Simulation summary

Within DFT-PBEsol, Sn substituting for Rh at the Σ5 (310)[001] symmetric tilt grain boundary in RhAl with the CsCl structure (solute coverage of one atom per 0.84 nm²) (remark: not checked against measurements) is found to have a segregation energy at the most stable site, relative to a substitutional site in bulk RhAl (negative = favorable segregation) of -2.81 eV.